compound	symmetry	case	method	result	lab value
CuO	P42/mmc	at 300 K	r2SCAN	a-axis lattice thermal conductivity 62 W/mK; lattice thermal conductivity along [010] 62 W/mK; κL along c 35 W/mK	CuO (C2/c): thermal conductivity 17.7 W/(m K) (ceramic, 311 K, bulk density 6.76 g/cm3), thermal conductivity 17.7 W/(m K) (ceramic, 310.9 K)
SmPO4	P6422	at 600 K	r2SCAN	a-axis lattice thermal conductivity 1.9 W/mK; lattice thermal conductivity along [010] 1.9 W/mK; κL along c 3.3 W/mK	-
mackinawite (FeS)	P4/nmm, No. 129	temperature: 300 K	r²SCAN+rVV10	κph 10 W/mK; lattice thermal conductivity without isotope scattering 11 W/mK; lattice thermal conductivity of a polycrystal with 100 nm grains 6.7 W/mK; lattice thermal diffusivity 5.2 mm²/s; isochoric heat capacity per unit volume 2.01 MJ/(m³ K); heat-capacity-weighted mean anharmonic linewidth relative to frequency (%) 1.1	FeS (phase not stated): thermal conductivity 1.05 W/(m K)
ZnBeS2	R3m, No. 160	temperature: 600 K	r2SCAN	κph 11 W/mK; lattice thermal conductivity without isotope scattering 12 W/mK; lattice thermal conductivity of a polycrystal with 100 nm grains 6.6 W/mK; lattice thermal diffusivity 4.9 mm²/s; isochoric heat capacity per unit volume 2.32 MJ/(m³ K); heat-capacity-weighted mean anharmonic linewidth relative to frequency (%) 2.0	-